First-principles data

vdW-DF-cx predicts that a neutral vacant iron site (Vac_Fe) in Ba2TiFeO6 [Fm-3m] (40 atoms per supercell, pure elements as reference) (remark: doubtful: it includes the strain energy of another functional's geometry) has an E_form of 6.37 eV.
BEEF-vdW gives the NbCuAl (100) surface [I4mm] (film 8.6 angstroms in thickness) (remark: doubtful: it includes the strain energy of another functional's geometry) a specific surface energy of 2.15 J/m^2.
PBE0 gives a chromium-on-antimony substitution (Cr_Sb) (3-fold site) in Sb4Te3 [R-3m] (on 1 of 16 sublattice sites) a net spin magnetisation per cell of 3 μB and a maximum local spin moment of 3.717 μB.
GGA-PBEsol predicts that In2AsPS6 [Imm2] has a conduction-band effective mass of 0.28 m_0.